Si(100)-2×1 fully covered by Br-Si-Si-Br dimers, one impact of a neutral 25 eV Ne atom, normal incidence, b(Br) = 0.93 Å and b(Si) = 0.70 Å, with Br 2.1 Å above the top and Si at it, Ts = 0 K, taken at maximum projectile force by r2SCAN+rVV10 on r2SCAN geometries (remark: not checked against measurements; one trajectory, not a mean) => PE vs. resting slab + distant projectile 12.46 eV
4-layer GaSe with AbbA BccB CbbC BaaB stacking, stacking notation starts at the bottom, capitals mark anions by DFT (LDA) (remark: not checked against measurements; the LDA lacks long-range dispersion) => per-interface interlayer cohesive energy 8.85 meV/Å^2
metal-insulator-metal stack (amorphous Al₂O₃, Mo(110) electrodes, O excess of 6.2 atoms/nm²), O atom (bonded to 2 Al at 1.72 to 1.86 Å and 1 La at 2.29 Å; bonded to the added La; 3.5 Å into the amorphous Al2O3 from the electrode's outer plane) at La on Al's site (2.4 Å into the amorphous Al2O3 from the electrode's outer plane) in a stack by r2SCAN ΔSCF (remark: atoms' shifts narrowly missed their lab check; one small model of the interface; the stack has a lower, rebuilt form; the oxide's binding energies are probably too high) => O 1s core-electron binding energy (CEBE) from the Fermi level, with one-line calibration to experiment 530.72 eV
HfO₂ (hafnium(IV) oxide) in #29, nitrogen–titanium complex (NO–TiHf), charge 0, spin 1/2, on the O site with 3 Hf at a mean 2.10 Å, about C1 symmetry, nucleus: O with 2 Hf at 2.04 to 2.14 Å and 1 Ti at 2.07 Å, 2.61 Å from the atom with the most spin by hybrid DFT (HSE06) (remark: this charge is never the stable one; the electron may be partly the host's own) => p-orbital spin population in the atom's PAW sphere 0.030 electrons